First-principles data

* bare Rh(111) substrate, ordered monolayer of the phosphonic acid C8H19O3P (R-PO(OH)2 → RPO3H* + ½ H2, R = octyl): optB88-vdW on rev-vdW-DF2 geometries (remark: this kind of calculation missed its lab check) coverage Γ of lowest E per molecule (tested at 3.22, 4.02 and 4.6) 4.02 molecules/nm²
* amorphous In-Ga-Zn oxide (In:Ga:Zn = 4:1:1), Ga atom (bonded to 4 O; 3.56 Å from the defect) at an O vacancy holding one H (charge +1; as H on metal; the missing O was bonded to 2 In, 1 Ga and 1 Zn; nearest metals Ga at 1.6 Å, Zn at 2.1 Å, In at 2.4 Å, In at 2.5 Å and Ga at 3.2 Å): r2SCAN meta-GGA (remark: such values missed their lab check; a learned potential made the glass) nuclear quadrupole coupling constant C_Q of ⁷¹Ga 11.7 MHz, η (EFG) 0.60
* bare monoclinic ZrO2(-111), ligand transfer O* + COF2 → O-COF* + F*, which hands F to a top Zr atom (originally bonded to 6 O), 1.33 nm² cell: r²SCAN+rVV10 (remark: the saddle covers only a later part of the step) zero-point correction to the activation barrier from the adsorbed state -0.02 eV, ZPE correction to ETS (referenced to separated reactants) 0.04 eV
* gas-phase ligand exchange Ru(CH₂CHCH₂)₂(cod) + AlCl₃ → Ru(CH₂CHCH₂)(cod)Cl + Al(CH₂CHCH₂)Cl₂, cod: 1,5-cyclooctadiene: PBE0-D3(BJ)//ωB97X-D3(BJ) (remark: not checked against measurements) singlet TS enthalpy at 298 K with respect to the isolated reactants (step 1 of 2) 3.8 kJ/mol
* bare tetragonal W2N(001), of the β-Mo2N type, ordered monolayer of the carboxylic acid C19H38O2 (R-COOH → RCOO* + ½ H2, R = octadecyl): BEEF-vdW on rev-vdW-DF2 geometries (remark: not checked against measurements; the uncoated surface has a lower, rebuilt form; a small difference, which magnifies errors) differential reaction energy per molecule from 3.64 to 5.46 molecules/nm² (negative = favorable) -2.8 eV
* an O vacancy with added N near the interface of amorphous ZrO2 on amorphous Al2O3, 0.1 Å into the amorphous Al2O3 from interface 1: r2SCAN meta-GGA (remark: one site in one model; includes a wider rearrangement of the stack; a lower structure may be missing; not checked against measurements) ΔE of the passivation reaction with N₂ molecules as reference, EF = midgap of a-ZrO₂ (ΔE < 0 exothermic) 0.60 eV, ΔE of the reaction defect + NH₃ → passivated defect + 3/2 H₂ at EF = midgap of amorphous ZrO₂ (ΔE < 0 exothermic) 1.59 eV
* dissociation of adsorbed N₂H₄ into adsorbed NH₂NH and H on CH₂CHCH₂-precovered Ir(111) (2.9 CH₂CHCH₂ per nm²), surface cell area 1.03 nm²: RPBE//rev-vdW-DF2 activation barrier relative to the adsorbed reactant 0.87 eV, change in apparent activation energy relative to the clean surface, both measured from the gas phase 0.97 eV
* baddeleyite-type HfO₂, complex of a Zr substitutional on Hf and the O vacancy (ZrHf–VO), charge +1, spin 1/2, on the O site with 3 Hf at a mean 2.08 Å, about C1 symmetry, nucleus: Hf with 6 O at 2.03 to 2.22 Å, 3.43 Å from the atom with the most spin: r²SCAN on HSE06 geometries (remark: the isotropic part lacks core polarization) ¹⁷⁷Hf Fermi contact hyperfine interaction 55.6 MHz, ¹⁷⁷Hf dipolar HFC A_dip (A∥ = A_iso + 2A_dip) 8.47 MHz
* cubic NbC [#225], Cd diffusing interstitially: RPBE on r²SCAN geometries (remark: not checked against measurements; the ideal crystal is unstable in this method) 3D migration barrier 3.49 eV, transition-state solution energy of Cd, highest saddle, vs. elemental bulk Cd 13.42 eV, energy cost of the true interstitial over the most stable form, where it replaces a host atom on its site 1.87 eV, migration barrier for purely interstitial diffusion, without occupying a host lattice site 1.62 eV
* reaction 65/3 CuAl2(s) + Cu(hfac)(cod)(g) → 2/3 Al2O3(s) + 13/3 Al4C3(s) + 2 AlF3(s) + 68/3 CuAl(s) + 13/2 H2(g), cod: 1,5-cyclooctadiene, hfac: hexafluoroacetylacetonate: r²SCAN+rVV10//rev-vdW-DF2 (remark: this method missed its lab check, putting depositions too far uphill) electronic reaction energy ΔEr -32.72 eV, thermodynamic driving force as ΔG of reaction at 200 °C, each gas at 1 bar -35.60 eV, thermodynamic driving force as ΔG of reaction at 300 °C, each gas at 1 bar -35.84 eV, thermodynamic driving force as ΔG of reaction at 400 °C, each gas at 1 bar -36.08 eV
* SiH₂Cl₂* dissociation to SiH₂Cl* + Cl* on the Ru/Si termination of CsCl-type RuSi(110), Cl-precovered at 7.2 nm⁻², surface cell area 0.97 nm²: harmonic transition-state theory on rev-vdW-DF2 (remark: this method missed its lab check on clean surfaces' barriers; the saddle has no imaginary mode on a rigid slab; the surface itself rearranges; the layer rearranges into a higher form than its reference, and a lower one may exist; the saddle is mainly another motion than the bond's breaking) common logarithm of the rate constant of the back reaction in s⁻¹ per site, at 300 °C and unit coverages 8.1, log10 of the unblocked reaction probability per gas-surface encounter at 300 °C (no blocking by the layer) -6.4
* a-SiO₂ with Si-CH₃ species at an areal density of 4.1 nm⁻², etch step (*O)2Si(CH3)2 + HF(g) + NH3(g) → (*O)SiF(CH3)2 + *OH + NH3(g) (HF breaking the Si-O back bond, with NH3 as the proton's relay), at the silicon atom that originally has 1.64 and 1.65 Å Si-O bonds and 1.84 and 1.85 Å Si-C bonds, losing the 1.64 Å bond, 1.45 nm² per cell: HSE06-D3(BJ)//r²SCAN+rVV10 with a ωB97M-V cluster correction (remark: not checked against measurements; a better way to the gas may need less; may include the release of crowding strain; one patch of a glass that a learned potential made; one site of one small amorphous model) E_des of the gaseous product 0.61 eV
* lone Cr adatom at a square-microfaceted A step on Pt(111): r²SCAN+rVV10 (remark: this method missed its lab check on metal adatoms; the slab's magnetism may be an artefact) step-foot adsorption energy, E_ads = E(slab+atom) − E(slab) − E(atom) -4.536 eV
* amorphous gallium-zinc oxide (1:5 Ga:Zn), O atom (bonded to 4 Zn at 1.92 to 2.04 Å), quenched structure 5, no defects: r²SCAN with semicore states (remark: such values missed their lab check; a learned potential made the glass) electric quadrupole coupling constant C_Q of the O-17 nucleus 2.95 MHz
* the fourth transition state in the aqueous cleavage of the Zr-O bond of Zr(OH)3-OZr(OH)3 (a cluster model of ZrO2) by HF2⁻, no further explicit waters, etchant at 1 mol/L, a path on which the metal first binds the new group; at this point: Zr-O breaks: B3LYP-D4/C-PCM Zr–O distance to the leaving group 3.087 Å, unsigned wavenumber of the imaginary mode 125 cm⁻¹
* amorphous Ga-Zn oxide (Ga:Zn = 5:1), O atom (bonded to 3 Ga; 3.79 Å from the defect) at interstitial H (charge +1; as a hydroxyl; nearest metals Ga at 2.4 Å, Ga at 2.4 Å, Ga at 2.4 Å, Ga at 2.5 Å and Ga at 2.9 Å): r2SCAN meta-GGA (remark: not checked against measurements; a learned potential made the glass; without the cell's charged background, about 0.2 eV higher per unit of positive charge; with the core hole its sign may differ) O 1s binding energy shift in the initial-state approximation, relative to the O mean in the pristine film 0.42 eV, defect-induced initial-state shift in the O 1s binding energy of the same atom 0.15 eV
* La₂Si₂O₇ in the amorphous state, reaction La-O + HCl → La-Cl + H-O of one molecule with one La-O bond, lowest identified by screening such bonds: r²SCAN+rVV10 (remark: this method missed its lab check on reaction energies; a learned potential made the glass; the search is unsure in glasses with a metal; the attacked bond doesn't fully break) overall reaction energy from the free gas molecule and guest-free glass to the product (negative if downhill) -1.95 eV
* 6-layer WSe₂ with the layer registry AbA/BcB/AbA/CaC/AbA/BcB, sites labeled bottom to top, uppercase for anions and lowercase for cations: DFT-LDA (remark: not checked against measurements) van der Waals gap between the facing atomic planes of layers 1 and 2 from the bottom 3.076 Å, van der Waals gap between the facing atomic planes of layers 2 and 3 from the bottom 3.085 Å, van der Waals gap between the facing atomic planes of layers 3 and 4 from the bottom 3.089 Å, van der Waals gap between the facing atomic planes of layers 4 and 5 from the bottom 3.087 Å, van der Waals gap between the facing atomic planes of layers 5 and 6 from the bottom 3.077 Å
* amorphous In-Ga-Zn-O (In:Ga:Zn = 2:3:1), O atom (bonded to 2 In and 1 Ga; to 2 In and 2 Ga without the defect; 3.11 Å from the defect) at interstitial H (charge +1; as a hydroxyl; nearest metals Ga at 2.6 Å, Zn at 2.6 Å, In at 2.7 Å, In at 2.7 Å and In at 2.7 Å): r2SCAN meta-GGA (remark: such values missed their lab check; a learned potential made the glass; the structure isn't a minimum in HSE06; includes a lasting rearrangement of the glass) electric quadrupole coupling constant C_Q of the O-17 nucleus 5.43 MHz, η (EFG) 0.12
* oxidative addition reaction Ir(CH₂CHCH₂)(CO)₂ + H₂O → IrH(CH₂CHCH₂)(OH)(CO)₂ in the gas phase: ωB97X-D3(BJ) r(O···H) in the product (cleaved bond) 2.56 Å, MBO(O···H) for the cleaved bond in the product 0.02, newly formed Ir–O bond distance in the product 2.04 Å, Mayer bond order between the newly bonded Ir and O atoms in the product 0.71, newly formed Ir–H bond distance in the product 1.60 Å, Mayer bond order between the newly bonded Ir and H atoms in the product 0.83
* amorphous In-Ga-Zn-O (In:Ga:Zn = 2:1:2), In atom (bonded to 6 O at 2.06 to 2.41 Å), quenched structure 5, no defects: r²SCAN with semicore states (remark: such values missed their lab check, which had only other elements; a learned potential made the glass) indium-115 quadrupolar coupling C_Q 227 MHz
* NH₂/NH-terminated β-Si₃N₄(0001) (6.0 and 6.0 nm⁻², respectively), reaction N-Ta(NH2)(NMe2)3* + NH3 → N-Ta(NH2)2(NMe2)2* + HNMe2 (co-reactant's ligand exchange; following N-H* + Ta(NMe2)5 → N-Ta(NMe2)4* + HNMe2 and then N-Ta(NMe2)4* + NH3 → N-Ta(NH2)(NMe2)3* + HNMe2; the grafted Ta is bonded to one NH of the surface), 1.50 nm² supercell: transition-state theory on rev-vdW-DF2//r²SCAN+rVV10 (remark: r2SCAN+rVV10 missed its lab check on barriers) log10 of the reaction rate per free site (s⁻¹) from the gas phase at 1 Torr and 100 °C -3.2, log10 of the reaction rate per free site (s⁻¹) from the gas phase at 1 Torr and 200 °C -2.2, log10 of the reaction rate per free site (s⁻¹) from the gas phase at 1 Torr and 300 °C -1.5, log10 of the reaction rate per free site (s⁻¹) from the gas phase at 1 Torr and 400 °C -0.9, log10(kf/s⁻¹) at 100 °C starting from the adsorbed pre-reaction complex 4.0, log10(kf/s⁻¹) at 200 °C starting from the adsorbed pre-reaction complex 5.9
* layered hexagonal (held flat) GaN with Ca on 16.7% of the cation sites and Zr on 16.7% of the cation sites, clamped to the wurtzite phase's (0001) plane at 0% biaxial strain, one quasi-random Ga32Ca8Zr8N48 cell: r2SCAN meta-GGA (remark: not checked against measurements) ΔE relative to the wurtzite film 324.9 meV per formula unit
* H-passivated GaN(0001), except at the reaction site, reaction H2O(g) + CH3* → OH* + CH4(g) (exchange with a surface group; the molecule's H atom bonds to the surface group's C atom, and the rest of the molecule stays on the surface) at a surface Ga atom, 0.75 ML H coverage, H on an adjacent Ga, 1.05 nm² surface cell: transition-state theory on HSE06-D3(BJ)//r²SCAN+rVV10 (remark: not checked against measurements) log10 of the reaction rate per free site in s⁻¹ from the gas at 1 Torr and 700 °C 4.3, log10 of the reaction rate per free site in s⁻¹ from the gas at 1 Torr and 900 °C 3.9, log10 of the reaction rate per free site in s⁻¹ from the gas at 1 Torr and 1100 °C 3.7, lg(k/s⁻¹), adsorbed state → TS, at 700 °C 8.6, lg(k/s⁻¹), adsorbed state → TS, at 900 °C 9.3, lg(k/s⁻¹), adsorbed state → TS, at 1100 °C 9.8